Calculated properties

formula  symmetry  functional  electric field gradient Vzz at Ba [×10²¹ V/m²]  EFG asymmetry parameter η at the Ba site  magnitude of e²qQ/h at the Ba site [MHz]  position of the highest-frequency peak in the barium NQR spectrum [MHz]
barium erbium sulfide BaEr2S4  Pnma  r2SCAN meta-GGA  4.41  0.66  25.1  13.5